compound  symmetry  method  result
ZrNiAs  P63/mmc  r²SCAN  Im ε$_{inter}$ at ħω = 0.5 eV 23; Im ε$_{inter}$ at ħω = 0.75 eV 13; Im ε$_{inter}$ at ħω = 1 eV 16; Im ε$_{inter}$ at ħω = 1.25 eV 22; Im ε$_{inter}$ at ħω = 1.5 eV 18; Im ε$_{inter}$ at ħω = 2 eV 16
Ti3Ru4Al  Pmmm  r²SCAN  Im ε$_{inter}$ at ħω = 3 eV 29; Im ε$_{inter}$ at ħω = 5 eV 14
BiAlMg6  Amm2  r²SCAN  Im ε$_{inter}$ at ħω = 0.5 eV 145; Im ε$_{inter}$ at ħω = 0.75 eV 99; Im ε$_{inter}$ at ħω = 1 eV 73; Im ε$_{inter}$ at ħω = 1.25 eV 57; Im ε$_{inter}$ at ħω = 1.5 eV 40; Im ε$_{inter}$ at ħω = 2 eV 25
SrPdAgZn  R3m  r²SCAN  Im ε$_{inter}$ at ħω = 0.5 eV 102; Im ε$_{inter}$ at ħω = 0.75 eV 52; Im ε$_{inter}$ at ħω = 1 eV 20; Im ε$_{inter}$ at ħω = 1.25 eV 9.5; Im ε$_{inter}$ at ħω = 1.5 eV 5.9; Im ε$_{inter}$ at ħω = 2 eV 3.9
Nb$_{2}$InC  R3m  r²SCAN  Im ε$_{inter}$ at ħω = 3 eV 19; Im ε$_{inter}$ at ħω = 5 eV 15
HfVB$_{4}$  P6/mmm  r²SCAN  Im ε$_{inter}$ at ħω = 0.5 eV 15; Im ε$_{inter}$ at ħω = 0.75 eV 19; Im ε$_{inter}$ at ħω = 1 eV 28; Im ε$_{inter}$ at ħω = 1.25 eV 34; Im ε$_{inter}$ at ħω = 1.5 eV 32; Im ε$_{inter}$ at ħω = 2 eV 15
V$_{4}$ZnGeC$_{2}$  P$\bar{6}$m2  r²SCAN  Im ε$_{inter}$ at ħω = 3 eV 15; Im ε$_{inter}$ at ħω = 5 eV 13
V$_{2}$CSb  R$\bar{3}$m  r²SCAN  Im ε$_{inter}$ at ħω = 0.5 eV 62; Im ε$_{inter}$ at ħω = 0.75 eV 63; Im ε$_{inter}$ at ħω = 1 eV 44; Im ε$_{inter}$ at ħω = 1.25 eV 39; Im ε$_{inter}$ at ħω = 1.5 eV 41; Im ε$_{inter}$ at ħω = 2 eV 22
SrPtIn5  P4/mmm  r²SCAN  Im ε$_{inter}$ at ħω = 0.5 eV 45; Im ε$_{inter}$ at ħω = 0.75 eV 43; Im ε$_{inter}$ at ħω = 1 eV 47; Im ε$_{inter}$ at ħω = 1.25 eV 41; Im ε$_{inter}$ at ħω = 1.5 eV 35; Im ε$_{inter}$ at ħω = 2 eV 21
Y$_{6}$InGe$_{2}$Se$_{3}$  C2/m  r2SCAN+rVV10  Im ε$_{inter}$ at ħω = 3 eV 7.5; Im ε$_{inter}$ at ħω = 5 eV 6.9
Y2Ag7  Cmcm  r²SCAN  Im ε$_{inter}$ at ħω = 3 eV 7.3; Im ε$_{inter}$ at ħω = 5 eV 5.9
Sr2Ag4In3Ga  P-4m2  r²SCAN  Im ε$_{inter}$ at ħω = 3 eV 3.7; Im ε$_{inter}$ at ħω = 5 eV 4.2
YPd$_{4}$CuSn$_{2}$  R$\bar{3}$m  r²SCAN  Im ε$_{inter}$ at ħω = 0.5 eV 66; Im ε$_{inter}$ at ħω = 0.75 eV 35; Im ε$_{inter}$ at ħω = 1 eV 24; Im ε$_{inter}$ at ħω = 1.25 eV 21; Im ε$_{inter}$ at ħω = 1.5 eV 16; Im ε$_{inter}$ at ħω = 2 eV 8.9
LaAuZn$_{2}$  Cmcm  r²SCAN  Im ε$_{inter}$ at ħω = 3 eV 9.8; Im ε$_{inter}$ at ħω = 5 eV 6.5
Ni$_{4}$AuIn  F$\bar{4}$3m  r²SCAN  Im ε$_{inter}$ at ħω = 3 eV 7.9; Im ε$_{inter}$ at ħω = 5 eV 5.0
Pt$_{5}$GaBi  P4/mmm  r²SCAN  Im ε$_{inter}$ at ħω = 0.5 eV 61; Im ε$_{inter}$ at ħω = 0.75 eV 63; Im ε$_{inter}$ at ħω = 1 eV 54; Im ε$_{inter}$ at ħω = 1.25 eV 66; Im ε$_{inter}$ at ħω = 1.5 eV 48; Im ε$_{inter}$ at ħω = 2 eV 32
Ti2VAlC  P4/mmm  r²SCAN  Im ε$_{inter}$ at ħω = 0.5 eV 45; Im ε$_{inter}$ at ħω = 0.75 eV 29; Im ε$_{inter}$ at ħω = 1 eV 28; Im ε$_{inter}$ at ħω = 1.25 eV 24; Im ε$_{inter}$ at ħω = 1.5 eV 21; Im ε$_{inter}$ at ħω = 2 eV 21
Sc$_{4}$SiSe$_{3}$  I4/mmm  r²SCAN  Im ε$_{inter}$ at ħω = 3 eV 9.0; Im ε$_{inter}$ at ħω = 5 eV 7.1
La$_{2}$SnSe  I4$_{1}$/amd  r2SCAN+rVV10  Im ε$_{inter}$ at ħω = 0.5 eV 25; Im ε$_{inter}$ at ħω = 0.75 eV 20; Im ε$_{inter}$ at ħω = 1 eV 17; Im ε$_{inter}$ at ħω = 1.25 eV 15; Im ε$_{inter}$ at ħω = 1.5 eV 12; Im ε$_{inter}$ at ħω = 2 eV 8.8
ScCo2BC  Cmcm  r²SCAN  Im ε$_{inter}$ at ħω = 3 eV 13; Im ε$_{inter}$ at ħω = 5 eV 8.4
MnCo2Zn2  R-3m  r²SCAN  Im ε$_{inter}$ at ħω = 0.5 eV 26; Im ε$_{inter}$ at ħω = 0.75 eV 14; Im ε$_{inter}$ at ħω = 1 eV 14; Im ε$_{inter}$ at ħω = 1.25 eV 14; Im ε$_{inter}$ at ħω = 1.5 eV 16; Im ε$_{inter}$ at ħω = 2 eV 16
ZrSbSe$_{4}$  C2/m  r2SCAN+rVV10  Im ε$_{inter}$ at ħω = 3 eV 6.0; Im ε$_{inter}$ at ħω = 5 eV 13
CeAuIn  P-62m  r²SCAN  Im ε$_{inter}$ at ħω = 0.5 eV 32; Im ε$_{inter}$ at ħω = 0.75 eV 32; Im ε$_{inter}$ at ħω = 1 eV 40; Im ε$_{inter}$ at ħω = 1.25 eV 40; Im ε$_{inter}$ at ħω = 1.5 eV 29; Im ε$_{inter}$ at ħω = 2 eV 21
Lu$_{4}$Ir$_{7}$Ge$_{6}$  Im$\bar{3}$m  r²SCAN  Im ε$_{inter}$ at ħω = 3 eV 19; Im ε$_{inter}$ at ħω = 5 eV 11
SbAs2P  Pm  r2SCAN+rVV10  Im ε$_{inter}$ at ħω = 0.5 eV 15; Im ε$_{inter}$ at ħω = 0.75 eV 7.8; Im ε$_{inter}$ at ħω = 1 eV 7.3; Im ε$_{inter}$ at ħω = 1.25 eV 8.0; Im ε$_{inter}$ at ħω = 1.5 eV 12; Im ε$_{inter}$ at ħω = 2 eV 21
TaNb2W2  Cmcm  r²SCAN  Im ε$_{inter}$ at ħω = 0.5 eV 69; Im ε$_{inter}$ at ħω = 0.75 eV 33; Im ε$_{inter}$ at ħω = 1 eV 20; Im ε$_{inter}$ at ħω = 1.25 eV 18; Im ε$_{inter}$ at ħω = 1.5 eV 21; Im ε$_{inter}$ at ħω = 2 eV 21
Ba$_{2}$Mg$_{3}$AgGe$_{4}$  P$\bar{4}$m2  r²SCAN  Im ε$_{inter}$ at ħω = 0.5 eV 72; Im ε$_{inter}$ at ħω = 0.75 eV 26; Im ε$_{inter}$ at ħω = 1 eV 11; Im ε$_{inter}$ at ħω = 1.25 eV 6.4; Im ε$_{inter}$ at ħω = 1.5 eV 3.9; Im ε$_{inter}$ at ħω = 2 eV 7.5
CaIr4As12  Im-3  r²SCAN  Im ε$_{inter}$ at ħω = 3 eV 19; Im ε$_{inter}$ at ħω = 5 eV 14
Zr$_{10}$GeBi$_{6}$  P$\bar{3}$1m  r²SCAN  Im ε$_{inter}$ at ħω = 0.5 eV 66; Im ε$_{inter}$ at ħω = 0.75 eV 40; Im ε$_{inter}$ at ħω = 1 eV 39; Im ε$_{inter}$ at ħω = 1.25 eV 33; Im ε$_{inter}$ at ħω = 1.5 eV 25; Im ε$_{inter}$ at ħω = 2 eV 19
NbGe$_{2}$  P6$_{2}$22  r²SCAN  Im ε$_{inter}$ at ħω = 0.5 eV 34; Im ε$_{inter}$ at ħω = 0.75 eV 22; Im ε$_{inter}$ at ħω = 1 eV 28; Im ε$_{inter}$ at ħω = 1.25 eV 22; Im ε$_{inter}$ at ħω = 1.5 eV 19; Im ε$_{inter}$ at ħω = 2 eV 36
Mg$_{5}$PdSn  P4/mmm  r²SCAN  Im ε$_{inter}$ at ħω = 0.5 eV 59; Im ε$_{inter}$ at ħω = 0.75 eV 41; Im ε$_{inter}$ at ħω = 1 eV 23; Im ε$_{inter}$ at ħω = 1.25 eV 20; Im ε$_{inter}$ at ħω = 1.5 eV 20; Im ε$_{inter}$ at ħω = 2 eV 18
ordered In$_{0.5}$Ga$_{0.5}$O  R$\bar{3}$m  r²SCAN  Im ε$_{inter}$ at ħω = 0.5 eV 9.3; Im ε$_{inter}$ at ħω = 0.75 eV 7.9; Im ε$_{inter}$ at ħω = 1 eV 6.9; Im ε$_{inter}$ at ħω = 1.25 eV 6.7; Im ε$_{inter}$ at ħω = 1.5 eV 7.1; Im ε$_{inter}$ at ħω = 2 eV 9.7